Simulation summary

At the rev-vdW-DF2 level, S in place of one Ti atom 0.2 Å below the TiN(100) surface (S relaxes off the site) (remark: this method missed its lab check on pure metals; run without spin, though it may be magnetic; metastable, as the impurity lies over 1 eV lower away from the site) shows an E_sub (S from H₂S(g) − H₂(g), Ti to Ti(s)) of 4.75 eV and a ΔE_seg (this site minus the equivalent site at 4.2 Å depth) of -2.87 eV.
According to BEEF-vdW on rescaled rev-vdW-DF2 geometries, Hf in place of one Ti atom 2.8 Å below the Si/Ti-terminated C54-TiSi2(131) surface (axes a < b < c) (remark: the same calculation in rev-vdW-DF2 missed its lab check on pure metals) has a substitution energy of Hf for Ti relative to bulk Hf and bulk Ti of 0.35 eV and a ΔE_seg (this site minus the equivalent site at 4.6 Å depth) of -0.03 eV.
At the r2SCAN+rVV10 on rescaled rev-vdW-DF2 geometries level, Mg in place of one Mo atom 0.7 Å below the Mo(111) surface (remark: the same calculation in rev-vdW-DF2 missed its lab check on pure metals) shows a substitution energy of Mg for Mo relative to bulk Mg and bulk Mo of 0.56 eV and a ΔE_seg (this site minus the equivalent site at 5.2 Å depth) of -0.85 eV.
According to BEEF-vdW on rescaled rev-vdW-DF2 geometries, Zn in place of one Zr atom 1.1 Å below the Si-terminated ZrSi2(021) surface (axes c < a < b, Zn relaxes off the site) (remark: the same calculation in rev-vdW-DF2 missed its lab check on pure metals) has a substitution energy of Zn for Zr relative to bulk Zn and bulk Zr of 2.77 eV and a ΔE_seg (this site minus the equivalent site at 4.6 Å depth) of -1.30 eV.
At the r2SCAN+rVV10 on rescaled rev-vdW-DF2 geometries level, substitutional Hf on one Al site 2.9 Å below the Al-terminated NiAl(100) surface (remark: the same calculation in rev-vdW-DF2 missed its lab check on pure metals; the clean slab may be magnetic) shows a substitution energy of Hf for Al relative to bulk Hf and bulk Al of 0.79 eV.
According to BEEF-vdW on rescaled rev-vdW-DF2 geometries, Pt_Mo defect 2.4 Å beneath the Si-terminated hexagonal MoSi₂(101̄1) surface (remark: the same calculation in rev-vdW-DF2 missed its lab check on pure metals) has a substitution energy of Pt for Mo relative to bulk Pt and bulk Mo of 0.62 eV and a ΔE_seg (this site minus the equivalent site at 4.6 Å depth) of -0.73 eV.
At the rev-vdW-DF2 level, the δ-Ni₂Si(100) slab in which one Ni atom 4.4 Å below the Ni-terminated surface is replaced by Nb (axes b < a < c) (remark: this method missed its lab check on pure metals; the clean slab may be magnetic) shows a ΔE for host + Nb(s) → host with Nb replacing one Ni + Ni(s, ferromagnetic) of 0.86 eV.
According to PBEsol on r2SCAN geometries, substitutional B on the Ta site in amorphous Ta₃₉Al₁₄N₄₇ (mean over sites) (remark: not checked against measurements; a learned potential made the glass) has a ΔE_sub, reference: bulk B, bulk Ta of 1.94 eV.